Calculated properties

Si(100)-(2×1), with one Cl on each dimer atom versus methylated amorphous SiO2 (a model of SiOCH), with 2.8 Si-CH3 and 1.4 OH per nm², initial uptake of tricarbonyl(2,3-dimethylbutadiene)ruthenium with no inhibitor, 10 Pa precursor partial pressure / transition-state theory on r2SCAN+rVV10 (no better than guessing on published processes) (remark: this method missed its lab check on sticking probabilities; first steps on ideal surfaces, not a film's selectivity; one patch of a glass that a learned potential made; the slab may have a lower form; this approach missed its lab check on selectivity; uptake on Cl-terminated Si may be too low; uptake on SiOCH may be too low) / log10 of the ratio of the uptake rate on Cl-terminated Si to that on SiOCH at 150 °C: -7.1